First-principles data

| compound | symmetry | system | theory | result | experimental value |
|---|---|---|---|---|---|
| TiNbRu2Co2 | Imm2 | +0.75% biaxial strain in the (010) plane | HSE12s | density of states N(E) averaged over approximately EF ± 0.2 eV 0.680 states/eV per atom; elastic strain energy 1.624 meV per atom; mean biaxial stress (tension positive) 2.297 GPa | - |
| paraelectric LiTaO3 | - | +2.25% shear strain between [0001] and [1-100] | HSE06 hybrid DFT | computed Eg 4.77 eV | unstrained LiTaO3 (R3c): band gap = 4.7 eV |